Within DFT-HSE06, calcium palladium fluoride (CaPdF$_4$) [I4/mcm, No. 140] is found to have a computed direct gap E$_g$^dir of 3.49 eV, a calculated density of 4.51 g cm⁻³ and a signed distance to the hull of all other phases (positive above) of -9 meV atom⁻¹. Experiment gives it a density of 4.58 g/cm³ (KBrF4 type, X-ray). CaMgAsI [P-3m1] was studied in DFT-HSE06, where its computed direct gap E$_g$^dir equals 3.17 eV, its calculated density equals 3.53 g cm⁻³ and its signed distance to the hull of all other phases (positive above) equals 7 meV atom⁻¹. Within DFT-HSE06, ZnSiO$_3$ [Cm, No. 8] is found to have a computed direct gap E$_g$^dir of 5.29 eV. Within r2SCANh, tantalum niobium oxide (Ta$_2$NbO$_8$) [C2/m, No. 12] is found to have a computed direct gap E$_g$^dir of 3.91 eV, a calculated density of 6.66 g cm⁻³ and a signed distance to the hull of all other phases (positive above) of 45 meV atom⁻¹. Cs$_2$BaFeI$_5$F [Cm, No. 8] was studied in r2SCAN+U, where its computed direct gap E$_g$^dir equals 2.84 eV. Within DFT-HSE06, Li3YMn2Zr2N6 [Cm] is found to have a computed direct gap E$_g$^dir of 2.62 eV. La$_2$O$_2$Se [I4/mmm, No. 139] was studied in r2SCAN+rVV10, where its computed direct gap E$_g$^dir equals 2.99 eV. Within r2SCANh, sodium chromium fluoride (Na$_4$CrF$_6$) [P4/mmm, No. 123] is found to have a computed direct gap E$_g$^dir of 2.87 eV and a calculated density of 2.35 g cm⁻³.